Computed values

We ran r2SCAN+rVV10 on the etch step *MoO2 + *Cl → MoO2Cl(g) (the Mo is an adatom, and takes Cl from the terrace) on Mo(110) with 5.4 Cl/nm² on the terrace (surface area of 1.12 nm² per cell) (remark: the initial surface has a lower form; the open-shell product is less sure) and found that its zero-point correction to the reaction energy to the separated products is -0.03 eV.

When the reaction GeCl2(g) → GeCl2* (addition to dangling bonds; the Ge atom bridges the two sites) at the two atoms of one dimer (bare Ge and bare Ge) on Si(001)-(2×1):Cl surface, apart from the reacting sites (A = 2.36 nm² per surface cell) is calculated with r2SCAN+rVV10, the zero-point energy correction to the reaction energy from the separated reactants to the product is 0.05 eV.

We ran r2SCAN+rVV10 on the etch step (*Ge)SiF3 + F(g) → *Ge• + SiF4(g) (F• breaking the last Si-Ge back bond, from the Si side; once the site has reacted with 2 F2; Ge in place of three of the site's Si neighbours) on Si(100) 2×1 with both atoms of every dimer bearing one F (surface area of 1.18 nm² per cell) and found that its difference in zero-point vibrational energy between the separated products and the separated reactants is 0.05 eV.

When the reaction Br* + H* → HBr(g) (recombinative desorption) at two neighbouring top atoms (Ge-Br and Ge-H) on Ge(111) surface with all other surface sites capped by H (A = 1.25 nm² per surface cell) is calculated with r2SCAN+rVV10, the zero-point energy correction to the reaction energy to the separated products is -0.07 eV.